DFT results

PtF2 adsorbed on Pt(111)
functional: optB88-vdW//rev-vdW-DF2
remark: the same calculation in rev-vdW-DF2 missed its lab check on binding energies
harmonic free energy of adsorption at 10 Pa (200 °C): -1.50 eV
harmonic free energy of adsorption at 10 Pa (300 °C): -1.25 eV
harmonic free energy of adsorption at 10 Pa (400 °C): -0.99 eV

reaction Rh(cod)(Cp)* → Rh(Cp)* + cod* on Rh(111) precovered with 1.3 (Cp) per nm², 1.57 nm² cell, cod: 1,5-cyclooctadiene
functional: rev-vdW-DF2
remark: this method missed its lab check on clean surfaces' barriers; DFT didn't follow the whole path; the clean surface's value is doubtful
energy of the transition state less that on the clean surface, both relative to the gas: 0.30 eV

H3PO4-aided aqueous reaction of water with the SiCN model cluster Si(NH2)3-NHSi(CH3)3 that breaks the Si–N bond, 1 M etchant, 3 more waters treated explicitly, associative channel
functional: ωB97M-V/SMD//B3LYP-D4
remark: this method missed its lab check; probably overstates the barrier, as another protonated group would leave first; another of the molecules may react from a side branch more easily; rough, as its top isn't a saddle; ωB97M-V's Si-N barriers are far below those from measured etch rates
Gibbs energy barrier at 25 °C (largest rise from the reactants or any minimum reached first, even off the path): 40.5 kJ/mol
log10 of the Eyring rate per bond in s⁻¹ (25 °C, 1 mol/L of etchant): 5.7

am-Al2O3 with a surface OH concentration of 7.2 per nm², C atom (bonded to 3 H and C) of intact adsorbed HexSH, 0.45 nm⁻² coverage
functional: r²SCAN ΔSCF on r²SCAN+rVV10 geometries
remark: its lab check passed, but had no case like this; one small patch, and a learned potential made the glass; the surface is metastable, as it has a lower form
core-level C 1s binding energy (from the vacuum level of the adsorbate-free surface, calibrated to one measured line): 289.41 eV

gas-phase abstraction Sc(Me-amd)Cp2 + CH3 → Sc(CH3NC(CH2)NCH3)Cp2 + CH4, Me-amd: N,N'-dimethylacetamidinate
functional: ωB97M-V//ωB97X-D3(BJ)
remark: this method missed its lab check on transition metals' reaction enthalpies
reaction enthalpy at 298 K: -34.0 kJ/mol
Gibbs energy of reaction at 100 °C and 1 bar: -27.5 kJ/mol
Gibbs energy of reaction at 200 °C and 1 bar: -26.0 kJ/mol
Gibbs energy of reaction at 300 °C and 1 bar: -24.6 kJ/mol
Gibbs energy of reaction at 400 °C and 1 bar: -23.1 kJ/mol

rearrangement of Hf(NH)F4* into Hf(HF)NF3* on the Hf/N termination of HfN(100)
functional: optB88-vdW//rev-vdW-DF2
remark: this method puts whole depositions too far uphill
reaction energy (each species adsorbed separately): 2.73 eV

initially bare Si(111), with adatoms and rest atoms (2×2), after adsorbing 2.6 Cl per nm², reaction Cl(g) → Cl(surface), 1.53 nm² cell
functional: r²SCAN+rVV10
remark: this method missed its lab check on metals; a rebuilt layer, which a real surface needn't reach
mean reaction energy (from zero up to this coverage): -4.20 eV

wurtzite gallium nitride, complex formed by substitutional Si on the Ga site and substitutional Be on the Ga site, charge 0, Cs symmetry, local vibrational mode: the 4th highest of 9, in a phonon gap
functional: r2SCAN
share of the mode's kinetic energy (on an N 1.78 Å from the defect's Si): 0.06
share of the mode's kinetic energy (on the defect's Si): 0.05
share of the mode's kinetic energy (on an N 1.80 Å from the defect's Si): 0.03